First-principles data

compound; symmetry; theory; modulus of rigidity (G) [GPa]; Young's modulus (Y) [GPa]
NaLaTaVO6; Pc, no. 7; r2SCAN+U; 84; 215